First-principles data

* ordered AlP₀.₇₅As₀.₂₅ in #156, Si atom occupying an As lattice site, substitution level 1/4: DFT (PBEsol) (remark: doubtful: the moment doesn't fit the electron count, so bands are partly filled on this k-mesh) calculated largest energy gap near the Fermi level 0.998 eV, calculated highest occupied to lowest unoccupied eigenvalue gap 0.000 eV
* inverse Heusler AlCoFe₂(110) slab, 4.0 Å thick film: PBEsol+DMFT long-time d-shell moment in the paramagnet (maximum over sites) 2.186 μB, largest unscreened (instantaneous) d-shell local moment 2.548 μB
* τ-MnAl in P4/mmm, Au substituting for Mn, 1 in 16: mBEEF electronic density of states near the Fermi level (within about 0.4 eV) 0.534 states/eV per atom, spin polarisation in the vicinity of the Fermi level -38.92 %, largest local spin magnetic moment μ_spin 3.038 μB
* GaNY₃ in #166, Si atom occupying a Ga lattice site, substitution level 1/7: PET-OMAD-S (machine-learned potential) substitutional energy 0.08 eV
* Ti4FeRh in P4/mmm, (110) surface, 6.4 Å film: vdW-DF2 (remark: doubtful: it includes the strain energy of another functional's geometry) specific surface energy 1.78 J/m^2
* MgSe₅Te₂Zn₆ in #160, Au atom occupying a Zn lattice site (site 2 of 6), substitution level 1/18: r2SCAN meta-GGA (remark: doubtful: the moment doesn't fit the electron count, so bands are partly filled on this k-mesh) net spin magnetic moment per cell 0.556 μB, largest local spin magnetic moment μ_spin 0.078 μB
* Al₂GaNiRh₂Ti₃ in #38, neutral Rh vacancy, 27-site supercell: SG4 electronic density of states near the Fermi level (within about 0.4 eV) 0.695 states/eV per atom
* CaIn₂LaPt₄ in #187, Fe atom occupying a Pt lattice site (next to 3 Ca, 3 In, 1 La and 4 Pt), substitution level 1/16: HSE06 hybrid DFT electronic density of states near the Fermi level (within about 0.4 eV) 0.387 states/eV per atom, spin polarisation in the vicinity of the Fermi level -6.27 %, largest local spin magnetic moment μ_spin 3.539 μB
* MnN₂Ni(110) slab in #122, 9.0 Å thick film: MACE-MPA-0 (machine-learned potential) specific surface energy 0.72 J/m^2
* Ag₂Cl₃Na(100) slab in #139, 7.8 Å thick film: HSE06 hybrid DFT ionization energy 6.40 eV
* BBr₂KO₃Zn₂ in #155, S atom occupying an O lattice site, substitution level 1/12: HSE06 hybrid DFT substitutional energy 2.91 eV
* Ni₂Se₃ in #167, neutral Ni vacancy, 30-site supercell: TASK electronic density of states near the Fermi level (within about 0.4 eV) 0.567 states/eV per atom
* L12 FePd₃: DFT-LDA electronic density of states near the Fermi level (within about 0.4 eV) 1.081 states/eV per atom, spin polarisation in the vicinity of the Fermi level -51.52 %, largest local spin magnetic moment μ_spin 3.223 μB, magnetocrystalline anisotropy K per atom (K > 0 for an easy axis) 0.000 meV atom⁻¹, MAE per unit volume (positive for easy-axis anisotropy) 0.000 MJ/m³, μ_orb of the most magnetic element 0.078 μB; vs lab value: ordered moment = 3.1 μB (Cu3Au type, for Fe, atomically ordered, neutron diffraction)
* Se₈SiTa₄ in #216: PET-MAD-S 1.6 (machine-learned potential) longitudinal sound velocity vl (polycrystalline) 3.764 km s⁻¹, transverse sound velocity vt of the polycrystalline aggregate 1.958 km s⁻¹, Debye temperature (elastic) 234.3 K
* B₂CoIrSc in #119, neutral Ir-on-Co antisite, 25-site supercell: DFT (PBEsol) electronic density of states near the Fermi level (within about 0.4 eV) 0.490 states/eV per atom
* NbAu4Ag in P4/mmm, neutral Au vacancy (next to 8 Au and 4 Nb), 24-atom cell: optB88-vdW electronic density of states near the Fermi level (within about 0.4 eV) 0.535 states/eV per atom
* BiIn₂Sr(001) slab in #59, 15.2 Å thick film: DFT (PBEsol) work function φ 3.39 eV
* Sn₆Te₅ in #12: DFT-LDA calculated Eg 0.00 eV
* LaRhPdGa2 in I-4m2: MS-B86bl electronic density of states near the Fermi level (within about 0.4 eV) 0.583 states/eV per atom
* Cl₆LaRb₃ in #12: HSE06 hybrid DFT minimum interatomic distance 2.790 angstrom
* rock-salt ZrN in Fm-3m, Pd substituting for Zr, 1 in 16: DFT (PBEsol) (remark: doubtful) substitutional energy 5.02 eV
* S₆Sn₃Te₂Ti in #156, Cl atom occupying a S lattice site (site 3 of 6), substitution level 1/24: DFT-LDA (remark: doubtful: it includes the strain energy of another functional's geometry) substitutional energy -0.30 eV
* Ge₂NbRu₃ in #123, neutral Ge vacancy, relative to the pure elements, supercell of 24 atoms: DFT (PBEsol) defect formation energy 1.93 eV
* AgAu₃ in #65, neutral Ag self-interstitial, 32-atom supercell, Au-rich conditions: DFT (PBEsol) defect formation energy 4.15 eV